Calculated properties

an O vacancy with added Cl near the interface of orthorhombic HfO2(100) on amorphous SiO2 (0.7 Å into the orthorhombic HfO2 from interface 1) was studied in r2SCAN meta-GGA (remark: one site in one model; a lower state of another sort isn't counted; not checked against measurements), where its binding energy (positive if bound) relative to a free Cl atom (Fermi level at the VBM of orthorhombic HfO2) equals -0.10 eV and its binding energy (positive if bound) relative to a free Cl atom (Fermi level at mid-gap of orthorhombic HfO2) equals 2.35 eV. an O-vacancy–Cl complex near the interface of HfO2 on SiO2 on Si(001) (0.1 Å into amorphous SiO2 from interface 1, the upper Si(001) face against SiO2) was studied in HISS (remark: one site in one model; the passivant doesn't stay bonded at the defect; its rebonding leaves an atom further out short of a bond; not checked against measurements), where its binding energy E_b referenced to an isolated Cl atom, positive for a bound state, with the defect charge unchanged at 0 equals 1.77 eV. a Se vacancy with added Cl close to the interface between amorphous HfO2 and the underlying monolayer WSe2 (1L-WSe2 side of interface 1, defect-interface separation 1.6 Å) was studied in HISS (remark: one site in one model; not checked against measurements), where its binding energy E_b referenced to an isolated Cl atom, positive for a bound state, with the defect charge unchanged at 0 equals 3.01 eV, its energy to remove the bound Cl as a free atom, with E_F at the VBM of monolayer WSe2 equals 4.16 eV and its atomic Cl binding energy (positive if bound), E_F at mid-gap of single-layer WSe2 equals 3.25 eV.